Simulation summary

compound & symmetry & method & remark & result \\
\hline
Ge4S6SeTe & R3m & r2SCAN meta-GGA & - & density of states N(E) averaged over approximately EF ± 0.4 eV 0.242 states/eV per atom \\
Ta8Co2SiGe & P422 & HSE06 hybrid DFT & - & density of states N(E) averaged over approximately EF ± 0.4 eV 0.630 states/eV per atom; Hill-averaged shear modulus GH 105.2 GPa; polycrystalline Young's modulus (Hill) 274.4 GPa; maximum zone-centre vibrational frequency of the computational cell 443.3 cm^-1; Poisson's ratio from the Hill-averaged bulk and shear moduli 0.305; aggregate compressional wave velocity VP 5.067 km s⁻¹ \\
MgZn2Ge3As6 & C2 & DFT (PBEsol) & - & density of states N(E) averaged over approximately EF ± 0.4 eV 0.130 states/eV per atom \\
Au3SnBiSb & Cmcm & HISS & doubtful: this method may have relaxed the cell to another structure than the given one & density of states N(E) averaged over approximately EF ± 0.4 eV 0.345 states/eV per atom \\